1. monoclinic (P21/c) HfO2 with Eu on 18.8% of the cation sites and compensating vacancies on 4.69% of the O sites, stress-free, one quasi-random Hf26Eu6O61 cell: HSE (remark: not checked against measurements) short lattice constant of the pseudocubic cell 5.218 Å, median of the three pseudocubic lattice parameters 5.223 Å, maximum pseudocubic lattice parameter 5.355 Å
2. non-polar orthorhombic (Pbcn) HfO2 with uncompensated vacancies on 3.12% of the O sites, clamped to the polar phase's (001) plane at -2% biaxial strain, in its own lowest orientation, Hf32O62 cell: GGA-PBEsol (remark: not checked against measurements) short lattice constant of the pseudocubic cell 4.914 Å, median of the three pseudocubic lattice parameters 5.123 Å, maximum pseudocubic lattice parameter 5.698 Å
3. antipolar Pbca-HfO2 with 6.25% of the host cations replaced by yttrium and 1.56% of the oxygen sites left vacant to compensate, clamped to the polar phase's (111) plane at -1% biaxial strain, in its own lowest orientation, one quasi-random Hf30Y2O63 cell: DFT-LDA (remark: not checked against measurements) short lattice constant of the pseudocubic cell 4.973 Å, median of the three pseudocubic lattice parameters 5.007 Å, maximum pseudocubic lattice parameter 5.160 Å
4. antipolar orthorhombic (Pbca) Hf0.75Zr0.25O2 with Al on 12.5% of the cation sites and compensating vacancies on 3.12% of the O sites, stress-free, one quasi-random Hf21Zr7Al4O62 cell: r2SCAN+rVV10 (remark: not checked against measurements) short lattice constant of the pseudocubic cell 5.000 Å, median of the three pseudocubic lattice parameters 5.065 Å, maximum pseudocubic lattice parameter 5.159 Å
5. orthorhombic antipolar ZrO2 (space group No. 61, Pbca) containing barium on 3.12% and tungsten on 3.12% of its cation sites, stress-free, one quasi-random Zr30BaWO64 cell: GGA-PBEsol (remark: not checked against measurements) short lattice constant of the pseudocubic cell 5.042 Å, median of the three pseudocubic lattice parameters 5.092 Å, maximum pseudocubic lattice parameter 5.261 Å
6. antipolar Pbca-Hf0.5Zr0.5O2 with 12.5% of the host cations replaced by gadolinium and 3.12% of the oxygen sites left vacant to compensate, clamped to the polar phase's (001) plane at +2% biaxial strain, in its own lowest orientation, one quasi-random Hf14Zr14Gd4O62 cell: GGA-PBEsol (remark: not checked against measurements) short lattice constant of the pseudocubic cell 5.000 Å, median of the three pseudocubic lattice parameters 5.182 Å, maximum pseudocubic lattice parameter 5.362 Å
7. antipolar Pbca-ZrO2 with 6.25% of the host cations replaced by neodymium and 1.56% of the oxygen sites left vacant to compensate, clamped to the polar phase's (001) plane at -2% biaxial strain, in its own lowest orientation, one quasi-random Zr30Nd2O63 cell: DFT-LDA (remark: not checked against measurements) short lattice constant of the pseudocubic cell 4.938 Å, median of the three pseudocubic lattice parameters 5.129 Å, maximum pseudocubic lattice parameter 5.242 Å
8. orthorhombic antipolar HfO2 (space group No. 61, Pbca) containing aluminum on 6.25% and molybdenum on 3.12% of its cation sites, stress-free, one quasi-random Hf29Al2MoO64 cell: DFT-LDA (remark: not checked against measurements) short lattice constant of the pseudocubic cell 4.921 Å, median of the three pseudocubic lattice parameters 4.983 Å, maximum pseudocubic lattice parameter 5.148 Å
9. Y/W co-doped orthorhombic Pbcn Hf0.5Zr0.5O2 with 6.25% Y and 3.12% W on the cation sites, stress-free, one quasi-random Zr15Hf14Y2WO64 cell: r2SCAN+rVV10 (remark: not checked against measurements) short lattice constant of the pseudocubic cell 4.978 Å, median of the three pseudocubic lattice parameters 5.207 Å, maximum pseudocubic lattice parameter 5.686 Å
10. monoclinic P21/c ZrO2 with 12.5% cation-site Sc doping and 3.12% of O sites vacant for charge compensation, clamped to the polar phase's (001) plane at +2% biaxial strain, in its own lowest orientation, one quasi-random Zr28Sc4O62 cell: r²SCAN (remark: not checked against measurements) short lattice constant of the pseudocubic cell 5.174 Å, median of the three pseudocubic lattice parameters 5.175 Å, maximum pseudocubic lattice parameter 5.356 Å
11. monoclinic P21/c HfO2 with 6.25% cation-site Ba doping and 3.12% of O sites vacant for charge compensation, clamped to the polar phase's (001) plane at -2% biaxial strain, in its own lowest orientation, one quasi-random Hf30Ba2O62 cell: r²SCAN (remark: not checked against measurements; the monoclinic phase is strongly distorted) short lattice constant of the pseudocubic cell 4.929 Å, median of the three pseudocubic lattice parameters 5.189 Å, maximum pseudocubic lattice parameter 5.491 Å
12. calcium-doped HfO2 in the polar Pca2_1 phase, Ca on 6.25% of cation sites with compensating V_O on 3.12% of O sites, clamped to the polar phase's (111) plane at 0% biaxial strain, in its own lowest orientation, one quasi-random Hf30Ca2O62 cell: DFT-LDA (remark: not checked against measurements) short lattice constant of the pseudocubic cell 4.982 Å, median of the three pseudocubic lattice parameters 5.042 Å, maximum pseudocubic lattice parameter 5.186 Å
13. antipolar Pbca-ZrO2 with 6.25% of the host cations replaced by gallium and 1.56% of the oxygen sites left vacant to compensate, clamped to the polar phase's (001) plane at +2% biaxial strain, in its own lowest orientation, one quasi-random Zr30Ga2O63 cell: GGA-PBEsol (remark: not checked against measurements) short lattice constant of the pseudocubic cell 4.932 Å, median of the three pseudocubic lattice parameters 5.142 Å, maximum pseudocubic lattice parameter 5.352 Å
14. antipolar Pbca-ZrO2 with 12.5% of the host cations replaced by europium and 3.12% of the oxygen sites left vacant to compensate, stress-free, one quasi-random Zr28Eu4O62 cell: r²SCAN (remark: not checked against measurements) short lattice constant of the pseudocubic cell 5.121 Å, median of the three pseudocubic lattice parameters 5.172 Å, maximum pseudocubic lattice parameter 5.267 Å
15. antipolar orthorhombic (Pbca) Hf0.5Zr0.5O2 with Sc on 12.5% of the cation sites and compensating vacancies on 3.12% of the O sites, clamped to the polar phase's (001) plane at 0% biaxial strain, in its own lowest orientation, one quasi-random Hf14Zr14Sc4O62 cell: r²SCAN (remark: not checked against measurements) short lattice constant of the pseudocubic cell 5.054 Å, median of the three pseudocubic lattice parameters 5.092 Å, maximum pseudocubic lattice parameter 5.235 Å
16. polar orthorhombic (Pca21) Hf0.5Zr0.5O2 with Ba on 6.25% of the cation sites and compensating vacancies on 3.12% of the O sites, clamped to the polar phase's (001) plane at +2% biaxial strain, in its own lowest orientation, one quasi-random Hf15Zr15Ba2O62 cell: DFT-LDA (remark: not checked against measurements) short lattice constant of the pseudocubic cell 4.942 Å, median of the three pseudocubic lattice parameters 5.092 Å, maximum pseudocubic lattice parameter 5.345 Å
17. N:Hf0.5Zr0.5O2 (antipolar Pbca, N on 3.12% of anion sites, compensating V_O on 1.56% of O sites), clamped to the polar phase's (111) plane at +2% biaxial strain, in its own lowest orientation, one quasi-random Hf16Zr16O61N2 cell: r2SCAN+rVV10 (remark: not checked against measurements) short lattice constant of the pseudocubic cell 5.077 Å, median of the three pseudocubic lattice parameters 5.115 Å, maximum pseudocubic lattice parameter 5.280 Å
18. antipolar orthorhombic (Pbca) HfO2 with La on 12.5% of the cation sites and compensating vacancies on 3.12% of the O sites, clamped to the polar phase's (111) plane at -2% biaxial strain, in its own lowest orientation, one quasi-random Hf28La4O62 cell: GGA-PBEsol (remark: not checked against measurements) short lattice constant of the pseudocubic cell 5.017 Å, median of the three pseudocubic lattice parameters 5.122 Å, maximum pseudocubic lattice parameter 5.237 Å
19. orthorhombic antipolar Hf0.5Zr0.5O2 (space group No. 61, Pbca) containing yttrium on 6.25% and tantalum on 6.25% of its cation sites, clamped to the polar phase's (001) plane at -2% biaxial strain, in its own lowest orientation, one quasi-random Hf14Zr14Y2Ta2O64 cell: GGA-PBEsol (remark: not checked against measurements) short lattice constant of the pseudocubic cell 4.943 Å, median of the three pseudocubic lattice parameters 5.142 Å, maximum pseudocubic lattice parameter 5.242 Å
20. antipolar o-ZrO2 (Pbca) with Ti substituted at 12.5% of the cation sites, clamped to the polar phase's (111) plane at 0% biaxial strain, in its own lowest orientation, one quasi-random Zr28Ti4O64 cell: r²SCAN (remark: not checked against measurements) short lattice constant of the pseudocubic cell 5.010 Å, median of the three pseudocubic lattice parameters 5.069 Å, maximum pseudocubic lattice parameter 5.257 Å
21. polar orthorhombic (Pca21) HfO2 with Sc on 12.5% of the cation sites and compensating vacancies on 3.12% of the O sites, clamped to the polar phase's (111) plane at 0% biaxial strain, in its own lowest orientation, one quasi-random Hf28Sc4O62 cell: GGA-PBEsol (remark: not checked against measurements) short lattice constant of the pseudocubic cell 5.033 Å, median of the three pseudocubic lattice parameters 5.063 Å, maximum pseudocubic lattice parameter 5.194 Å
22. antipolar orthorhombic HfO2 (space group Pbca) in which lanthanum and yttrium substitute for 3.12% and 3.12% of the cations, respectively, and 1.56% of the oxygen sites are left empty to compensate, stress-free, one quasi-random Hf30LaYO63 cell: GGA-PBEsol (remark: not checked against measurements) short lattice constant of the pseudocubic cell 5.009 Å, median of the three pseudocubic lattice parameters 5.079 Å, maximum pseudocubic lattice parameter 5.238 Å
23. Sr/Mo co-doped orthorhombic Pbcn HfO2 with 6.25% Sr and 6.25% Mo on the cation sites, stress-free, one quasi-random Hf28Sr2Mo2O64 cell: GGA-PBEsol (remark: not checked against measurements) short lattice constant of the pseudocubic cell 4.982 Å, median of the three pseudocubic lattice parameters 5.156 Å, maximum pseudocubic lattice parameter 5.625 Å
24. ZrO2 in the tetragonal P42/nmc structure with Al replacing 6.25% of the cations and Cl replacing 3.12% of the anions, stress-free, one quasi-random Zr30Al2O62Cl2 cell: DFT-LDA (remark: not checked against measurements) short lattice constant of the pseudocubic cell 5.048 Å, median of the three pseudocubic lattice parameters 5.056 Å, maximum pseudocubic lattice parameter 5.151 Å
25. N:HfO2 (antipolar Pbca, N on 3.12% of anion sites, compensating V_O on 1.56% of O sites), clamped to the polar phase's (111) plane at +2% biaxial strain, in its own lowest orientation, Hf32O61N2 cell: DFT-LDA (remark: not checked against measurements) short lattice constant of the pseudocubic cell 5.003 Å, median of the three pseudocubic lattice parameters 5.064 Å, maximum pseudocubic lattice parameter 5.211 Å
26. antipolar Pbca-ZrO2 with 6.25% of the host cations replaced by erbium and 1.56% of the oxygen sites left vacant to compensate, clamped to the polar phase's (001) plane at 0% biaxial strain, in its own lowest orientation, one quasi-random Zr30Er2O63 cell: r2SCAN+rVV10 (remark: not checked against measurements) short lattice constant of the pseudocubic cell 5.056 Å, median of the three pseudocubic lattice parameters 5.075 Å, maximum pseudocubic lattice parameter 5.279 Å
27. ZrO2 in the tetragonal P42/nmc structure with Al replacing 3.12% of the cations and H replacing 1.56% of the anions, stress-free, one quasi-random Zr31AlO63H cell: DFT-LDA (remark: not checked against measurements) short lattice constant of the pseudocubic cell 5.023 Å, median of the three pseudocubic lattice parameters 5.023 Å, maximum pseudocubic lattice parameter 5.092 Å
28. antipolar orthorhombic (Pbca) ZrO2 with Ba on 6.25% of the cation sites and compensating vacancies on 3.12% of the O sites, clamped to the polar phase's (111) plane at 0% biaxial strain, in its own lowest orientation, one quasi-random Zr30Ba2O62 cell: GGA-PBEsol (remark: not checked against measurements) short lattice constant of the pseudocubic cell 5.026 Å, median of the three pseudocubic lattice parameters 5.144 Å, maximum pseudocubic lattice parameter 5.300 Å
29. ZrO2 in the tetragonal P42/nmc structure with Sc replacing 6.25% of the cations and H replacing 3.12% of the anions, stress-free, one quasi-random Zr30Sc2O62H2 cell: HSE (remark: not checked against measurements) short lattice constant of the pseudocubic cell 5.070 Å, median of the three pseudocubic lattice parameters 5.070 Å, maximum pseudocubic lattice parameter 5.188 Å
30. non-polar orthorhombic (Pbcn) HfO2 with La on 6.25% of the cation sites and compensating vacancies on 1.56% of the O sites, clamped to the polar phase's (001) plane at -3% biaxial strain, in its own lowest orientation, one quasi-random Hf30La2O63 cell: GGA-PBEsol (remark: not checked against measurements) short lattice constant of the pseudocubic cell 4.892 Å, median of the three pseudocubic lattice parameters 5.101 Å, maximum pseudocubic lattice parameter 5.769 Å
31. monoclinic (P21/c) Hf0.5Zr0.5O2 with Ti on 12.5% of the cation sites, clamped to the polar phase's (111) plane at +2% biaxial strain, in its own lowest orientation, one quasi-random Hf14Zr14Ti4O64 cell: GGA-PBEsol (remark: not checked against measurements) short lattice constant of the pseudocubic cell 4.906 Å, median of the three pseudocubic lattice parameters 5.087 Å, maximum pseudocubic lattice parameter 5.280 Å